Computed values

Ba5Hf4TaN10 (P4/n)
functional: r²SCAN
bulk modulus: 114 GPa